First-principles data

BaZnV2O7 (space group P21/c); DFT (r2SCAN); rms displacement along one axis at 298 K (Ba) 0.118 Å; rms displacement along one axis at 298 K (Zn) 0.112 Å; rms displacement along one axis at 298 K (V) 0.097 Å; rms displacement along one axis at 298 K (O) 0.127 Å
Mg₃WO₆ (space group R3̄); DFT (r2SCAN); rms displacement along one axis at 298 K (Mg) 0.078 Å; rms displacement along one axis at 298 K (W) 0.061 Å; rms displacement along one axis at 298 K (O) 0.079 Å
rhombohedral Sb (space group R-3m); r²SCAN+rVV10; rms displacement along one axis at 298 K (Sb) 0.106 Å
MnThSe₃ (space group Cmcm); DFT (r2SCAN); rms displacement along one axis at 298 K (Mn) 0.135 Å; rms displacement along one axis at 298 K (Th) 0.088 Å; rms displacement along one axis at 298 K (Se) 0.091 Å
Rb₂SeCl₆ (space group Fm3̄m); r²SCAN+rVV10; rms displacement along one axis at 298 K (Rb) 0.169 Å; rms displacement along one axis at 298 K (Se) 0.124 Å; rms displacement along one axis at 298 K (Cl) 0.161 Å
DyGaO₃ (space group Pnma); DFT (r2SCAN); rms displacement along one axis at 298 K (Dy) 0.064 Å; rms displacement along one axis at 298 K (Ga) 0.059 Å; rms displacement along one axis at 298 K (O) 0.072 Å
CsAuCl₄ (space group C2/c); r²SCAN+rVV10; rms displacement along one axis at 298 K (Cs) 0.212 Å; rms displacement along one axis at 298 K (Au) 0.166 Å; rms displacement along one axis at 298 K (Cl) 0.211 Å
Ag2ZnSiO4 (space group I-4); DFT (r2SCAN); rms displacement along one axis at 298 K (Ag) 0.161 Å; rms displacement along one axis at 298 K (Zn) 0.109 Å; rms displacement along one axis at 298 K (Si) 0.094 Å; rms displacement along one axis at 298 K (O) 0.118 Å